## Zr₂TaC₃ (space group Pnma)
DFT-r2SCAN results
E_f: -0.92 eV atom⁻¹

## YWB₄ (space group Pbam)
r²SCAN+rVV10 results
E_f: -0.65 eV atom⁻¹

## HgIn₄Te₃ (space group P4̄3m)
r²SCAN+rVV10 results
E_f: -0.21 eV atom⁻¹

## Ni₁₆AlSn₁₅O₄₈ (space group R3)
r²SCAN+U results
E_f: -1.64 eV atom⁻¹

## Pd5TlSe (space group P4/mmm)
DFT-r2SCAN results
E_f: -0.26 eV atom⁻¹

## MgZrN₂ (space group R3̄m)
DFT-r2SCAN results
E_f: -1.60 eV atom⁻¹

## Mg₂AsN₃ (space group Cmc2₁)
r²SCAN+rVV10 results
E_f: -0.71 eV atom⁻¹

## LaFe2Al10 (space group Cmcm)
DFT-r2SCAN results
E_f: -0.29 eV atom⁻¹

## Sn₇GeO₁₆ (space group Immm), without spin polarization
r²SCANh results
E_f: -1.84 eV atom⁻¹

## Ga2VO4 (space group Imma)
r²SCAN+rVV10 results
E_f: -2.19 eV atom⁻¹

## AgNb₂S₄ (space group P3m1)
r²SCAN+rVV10 results
E_f: -1.06 eV atom⁻¹

## chalcopyrite AgInSe2 (space group I-42d)
DFT-r2SCAN results
E_f: -0.54 eV atom⁻¹
experimental value: formation enthalpy -241.8 kJ/mol, or -0.6265 eV/atom

## NaGeSbTe₃ (space group P3m1)
r²SCAN+rVV10 results
E_f: -0.36 eV atom⁻¹

## yellow-phase RbSnI₃ (space group Pnma)
r²SCAN+rVV10 results
E_f: -1.03 eV atom⁻¹

## AgHg₂AlSe₄ (space group I4̄2m)
DFT-r2SCAN results
E_f: -0.49 eV atom⁻¹

## TiV₃ (space group Immm), without spin polarization
DFT-r2SCAN results
E_f: 0.07 eV atom⁻¹

## FeZrCl₆ (space group P3̄1c)
r²SCAN+rVV10 results
E_f: -1.79 eV atom⁻¹

## ZnBe₂Se₃ (space group Cc)
DFT-r2SCAN results
E_f: -0.90 eV atom⁻¹

## LaFe₁₂O₁₉ (space group P6₃/mmc)
r²SCAN+U results
E_f: -1.85 eV atom⁻¹

## Tb₂GaTe (space group Cmcm)
DFT-r2SCAN results
E_f: -1.20 eV atom⁻¹

## Ba₂GeO₄ (space group Pnma)
DFT-r2SCAN results
E_f: -2.72 eV atom⁻¹

## Sr₂BeO₃ (space group C2/c)
DFT-r2SCAN results
E_f: -2.90 eV atom⁻¹

## Zn₈Ti₇TaF₄₈ (space group R3̄)
r²SCAN0 results
E_f: -3.38 eV atom⁻¹

## Rb3InO3 (space group P21/c)
DFT-r2SCAN results
E_f: -1.52 eV atom⁻¹